perovskite BaTiO₃ with 1 Y and 1 Nb both substituting for Ti per 8 formula units, zero-stress geometry with Cm symmetry, lowest-energy atomic arrangement found, axes chosen so that apc ≤ bpc ≤ cpc by PBEsol on r2SCAN+rVV10 geometries (remark: not checked against measurements) => average Born effective charge of Nb along the a axis 7.41 e, ⟨Z*bb⟩ of Nb 7.41 e, average c-axis Born charge of niobium 6.71 e, average Born effective charge of Y along the a axis 4.99 e, ⟨Z*bb⟩ of Y 4.99 e, average c-axis Born charge of yttrium 4.92 e